Simulation summary

| crystal | symmetry | system | method | remark | result |
|---|---|---|---|---|---|
| AlTa3B8 (0001) | P6/mmm, hexagonal | slab: large | RPBE | - | adsorption energy of CO by RPBE -0.45 eV |
| Au4Cu3 (001) | I4/mmm, tetragonal | - | RPBE | relaxed again to a c axis 8% longer than its try's | adsorption energy of CO by RPBE -0.16 eV; adsorption energy of COOH by RPBE 0.16 eV; adsorption energy of CO less that of COOH by RPBE -0.31 eV |